Calculated properties

Task: estimate the r2SCAN+rVV10 with HSE06 band edges result for an Ag(111)/Hf-terminated SrHfO3(101) stack.
Answer: φ_Bn 2.69 eV

Q: What does r2SCAN+rVV10 with HSE06 band edges give for body-centered cubic Ta(110) on a half-Heusler YNiSb(110) substrate (remark: this method failed a lab check: a barrier's change between two metals on one substrate)?
A: The φ_Bn is 0.00 eV and the φ_Bp is 0.41 eV.

Q: What does r2SCAN+rVV10 with HSE06 band edges give for single-layer α-In2Se3 (tetrahedral In down) supported on 1T-TaS2 (remark: this method failed a lab check: a barrier's change between two contacts, against spectra)?
A: The φ_Bn is 1.157 eV and the φ_Bp is 0.38 eV.

Q: What does r2SCAN with HSE06 band edges give for the ZrRu2/AlN(0001) metal-semiconductor junction (remark: this method failed its lab check)?
A: The φ_Bn is 3.12 eV and the φ_Bp is 2.49 eV.